| Crystal | Symmetry | Case | Functional | Remark | Result |
|---|---|---|---|---|---|
| amorphous InGaZnO₄ with a low mass density of 5.53 g cm⁻³ | - | O atom (bonded to 1 In, 1 Ga and 2 Zn at 1.91 to 2.23 Å), defect-free, melt-quenched sample 4 | LAK on r²SCAN geometries | such values missed their lab check; a learned potential made the glass | quadrupole coupling C_Q of ¹⁷O 1.74 MHz |
| SiHMe3 adsorbed on hydroxylated anatase TiO2(001), with 4.7 terminal OH per nm² | - | 0.78 intact molecules per nm² | HSE06-D3//r²SCAN+rVV10 | not checked against measurements; the real surface's reconstruction is left out | adsorption energy (negative if bound) -0.62 eV |
| N on O's site in amorphous In-Ga oxide (In:Ga = 1:1) | - | - | HSE06 hybrid DFT | a learned potential made the glass; not checked against measurements, and a related check on crystals missed | standard deviation over sites of the transition level (+1/-1) 0.36 eV; standard deviation over sites of the transition level above valence band (+1/-1) 0.37 eV |
| cod adsorbed on Rh(211) | - | cod: 1,5-cyclooctadiene | detailed balance with unit sticking on r²SCAN+rVV10//rev-vdW-DF2 | the same calculation in rev-vdW-DF2 missed its lab check on binding energies; the slab's lower magnetic state isn't used | log10 of the desorption rate constant in s⁻¹ (200 °C) -15.2; log10 of the desorption rate constant in s⁻¹ (300 °C) -9.4; log10 of the desorption rate constant in s⁻¹ (400 °C) -5.3 |
| theta-CuAl2 | I4/mcm | Ta on Al's site | r2SCAN meta-GGA | not checked against measurements | relaxation volume 0.8 Å³; slope of the formation energy with tensile biaxial strain in the (001) plane 1 meV/%; slope of the formation energy with tensile strain under uniaxial stress along [100] 0 meV/% |
| Ge(110) covered with hydrogen except at the reacting site | - | band of the antisymmetric Ge-H stretch of GeH3 bonded to Ge (2 modes per cell) at the reacting site before the step GeH3* → GeH* + H2(g) (at two bonded surface atoms (Ge-GeH3 and Ge-H)), 1.4 nm² supercell | r²SCAN+rVV10 | - | harmonic wavenumber of the band's lowest mode 2131 cm-1; harmonic wavenumber of the band's highest mode 2158 cm-1 |
| amorphous In-Ga oxide (In:Ga = 1:2) | - | O atom (bonded to 1 In and 2 Ga; 3.08 Å from the defect) at interstitial H (charge -1; as a hydroxyl; nearest metals Ga at 2.3 Å, Ga at 2.6 Å, Ga at 2.7 Å, In at 2.8 Å and Ga at 3.1 Å) | HSE06 on r²SCAN geometries | such values missed their lab check; a learned potential made the glass; metals trap two of the electrons, and in HSE06 such forms are almost never as stable as charge +1; includes a lasting rearrangement of the glass | quadrupole coupling C_Q of ¹⁷O 5.34 MHz |
| CH₃F on hydroxylated α-Al₂O₃(0001) with 15.3 bridging OH per nm² | - | 0.73 intact molecules per nm² | r²SCAN+rVV10 in VASP | not checked against measurements | adsorption energy (negative if bound) -0.34 eV |
| In-Ga-Zn oxide (amorphous, 4:2:3 metal atomic ratio) | - | In atom (bonded to 5 O; 3.10 Å from the defect) at interstitial H (charge +1; as a hydroxyl; nearest metals Zn at 2.5 Å, In at 2.6 Å, In at 2.9 Å, In at 3.1 Å and Ga at 3.2 Å) | r2SCAN meta-GGA | such values missed their lab check, which had only other elements; a learned potential made the glass | quadrupole coupling C_Q of ¹¹⁵In -329 MHz; field-gradient asymmetry η 0.22 |
| gaseous IrF3(OH) | - | name: trifluoro(hydroxo)iridium | CCSD(T)//ωB97X-D3(BJ) | not checked against measurements; includes a large, rough spin-orbit shift | vertical ionization energy 11.48 eV |
| 4H-carborundum | - | Au interstitial (Auᵢ), in the lowest-energy configuration along its migration path | HSE06 hybrid DFT | a rival form or path lies close; not checked against measurements | lowest principal value of the elastic dipole (positive if it expands the crystal) (charge +1, Fermi level at the valence band top) 21.1 eV; middle principal value of the elastic dipole (positive if it expands the crystal) (charge +1, Fermi level at the valence band top) 28.7 eV; highest principal value of the elastic dipole (positive if it expands the crystal) (charge +1, Fermi level at the valence band top) 40.9 eV |
| amorphous HfO2 with 6.7 F per nm² | - | reaction MoF6 → MoF5* + F* (with one of the surface's O pulled off it and onto the Mo in the product's settled form), 1.19 nm² cell | rev-vdW-DF2//r²SCAN+rVV10 | r2SCAN+rVV10 missed its lab check on barriers; one patch of a glass that a learned potential made; the slab has a lower form | transition-state energy (relative to the separated reactants) -1.01 eV |